{"compound": "Cu2InGaO4", "space_group": "P-6m2", "system": "neutral O interstitial, 48-atom cell", "method": "PBE", "largest displacement of a host atom [Å]": 0.192}
{"compound": "Sb2S3", "space_group": "Pnma", "system": "freestanding sheet, 1 layer", "method": "PBE+D3(BJ)", "calculated band gap Eg [eV]": 1.2, "experiment": "bulk Sb2S3 (stibnite, Pnma): band gap = 1.72 eV"}
{"compound": "Pb4TeSe3", "system": "sheet", "method": "r²SCAN", "remark": "doubtful", "conduction band minimum below the vacuum level [eV]": 3.2}
{"compound": "HfCoNiSi2", "space_group": "I-4m2", "system": "(100) surface, 7.4 Å film", "method": "PBEsol", "surface energy [J m-2]": 2.6}
{"compound": "spinel-type Fe2AlO4", "method": "PBE", "average DOS within approximately ±0.4 eV of the Fermi level [states/eV per atom]": 0.391, "spin polarisation of the electronic states near the Fermi level [%]": -88.11, "largest single-site spin moment (m_max) [μB]": 3.861}
{"compound": "Ti4CN3", "space_group": "C2/m", "method": "PBEsol", "shortest interatomic distance [Å]": 2.099}
{"compound": "W2MoN3", "space_group": "P-6m2", "system": "neutral B(i), under +2% of biaxial strain in the (0001) plane, 24-atom cell, from the pure elements", "method": "PBEsol", "formation energy E_f [eV]": 1.3}
{"compound": "zinc-blende MgSe", "system": "(110) surface, 10.5 Å film", "method": "rSCAN", "calculated Eg (direct) [eV]": 3.355, "experiment": "bulk MgSe (zinc blende, F-43m): band gap = 4.05 eV (300 K)"}
{"compound": "ScInAl4N6", "space_group": "Cm", "system": "Cd(Al) (site 2 of 2), 8.33% Cd", "method": "PBE", "length of lattice vector a [Å]": 5.719, "cell parameter along the b axis [Å]": 9.937, "lattice parameter c [Å]": 5.192, "⟨dNN⟩ (dopant site, 4-fold coordination) [Å]": 2.212, "change in cell volume per atom [%]": 2.725}
{"compound": "Li2TaNbO6", "space_group": "R3", "system": "Na(Li) (site 1 of 2), 1 in 8", "method": "PW91", "calculated maximum bandgap in the neighbourhood of the Fermi energy [eV]": 3.303, "calculated energy separation between the highest filled and lowest empty states [eV]": 3.303}
{"compound": "zinc-blende GaAs", "space_group": "F-43m", "system": "Pb(Ga), 1 in 16", "method": "revPBE", "remark": "doubtful: it includes the strain energy of another functional's geometry", "substitution energy E_sub [eV]": 1.6}
{"compound": "PtNiSi2", "space_group": "Pmc21", "system": "(010) surface, 17.6 Å film", "method": "PBE", "workfunction [eV]": 4.7}
{"compound": "MgZn2Te3", "space_group": "P3m1", "system": "neutral v(Zn) (site 4 of 4), 36-atom cell", "method": "PBEsol", "largest single-site spin moment (m_max) [μB]": 0.009}
{"compound": "Al2Ga2MgZnO8", "space_group": "Imm2", "method": "r2SCAN+rVV10", "V/N [Å³ per atom]": 10}
{"compound": "Ga2Al2P3As", "space_group": "R3m", "system": "(11-20) surface, 3.9 Å film", "method": "PET-OMat-S (machine-learned potential)", "surface energy [J m-2]": 0.6}
{"compound": "monoclinic BiVO4", "space_group": "C2/c", "system": "Si(Bi), 1 in 4", "method": "PBEsol", "calculated maximum bandgap in the neighbourhood of the Fermi energy [eV]": 1.476, "calculated energy separation between the highest filled and lowest empty states [eV]": 0.000}
{"compound": "Cd4Se3Te", "space_group": "Cm", "system": "Sb(Cd) (site 1 of 4), 25% Sb", "method": "PBE", "length of lattice vector a [Å]": 15.40, "cell parameter along the b axis [Å]": 4.748, "lattice parameter c [Å]": 7.394, "⟨dNN⟩ (dopant site, 4-fold coordination) [Å]": 2.845, "change in cell volume per atom [%]": 2.004}
{"compound": "ScCo3B2", "space_group": "P6/mmm", "system": "C(B), 16.7% C", "method": "AM05", "average DOS within approximately ±0.4 eV of the Fermi level [states/eV per atom]": 0.545}
{"compound": "MoSSe", "space_group": "P63mc", "system": "N substituting for S, 1 in 8", "method": "PBE+D3(BJ)", "length of lattice vector a [Å]": 3.201, "lattice parameter c [Å]": 12.31, "⟨dNN⟩ (dopant site, 3-fold coordination) [Å]": 1.998, "change in cell volume per atom [%]": -1.284}
{"compound": "TiVSi4", "space_group": "F222", "method": "PBEsol", "V/N [Å³ per atom]": 13}
{"compound": "cotunnite HfO2", "system": "(001) surface, 9.8 Å film", "method": "PBE", "VBM depth below vacuum [eV]": 7.6}
{"compound": "Sc5Al2N7", "space_group": "R-3m", "system": "O(N) (site 4 of 4), 14.3% O", "method": "PBE", "⟨dNN⟩ (dopant site, 6-fold coordination) [Å]": 2.281, "change in cell volume per atom [%]": 3.179}
{"compound": "AuSe", "space_group": "C2/m", "method": "LDA", "shortest interatomic distance [Å]": 2.461}
{"compound": "Na4SiO4", "space_group": "P-1", "method": "HSEsol", "calculated maximum bandgap in the neighbourhood of the Fermi energy [eV]": 4.910, "calculated energy separation between the highest filled and lowest empty states [eV]": 4.910}